{"compound": "low-density non-crystalline InGaZnO4 (mass density 4.75 g/cm³)", "system": "O atom (bonded to 2 In, 1 Ga and 1 Zn; 2.56 Å from the defect) at interstitial H (charge +1; as a hydroxyl; nearest metals In at 2.5 Å, In at 2.5 Å, Zn at 2.6 Å, In at 2.7 Å and In at 2.7 Å)", "method": "LAK on r²SCAN geometries", "remark": "such values missed their lab check; a learned potential made the glass", "electric quadrupole coupling constant C_Q of the O-17 nucleus [MHz]": 3.36}